* α-Al$_2$O$_3$, Ge at the Al position ($\mathrm{Ge_{Al}}$), in its lowest form at each charge: DD-r²SCAN (remark: not checked against measurements) algebraically smallest eigenvalue of P$_{ij}$, the elastic dipole tensor, in the +1 charge state with E$_F$ at the valence-band edge (positive if the crystal expands) -0.4 eV, P$_2$ (principal elastic dipole components ordered P$_1$ ≤ P$_2$ ≤ P$_3$, positive = expansive), q = +1, E$_F$ = E$_{VBM}$ -0.4 eV, highest principal component of the elastic dipole tensor, P$_{max}$ (charge state +1, Fermi level at the valence band maximum, positive for expansion of the host) 7.6 eV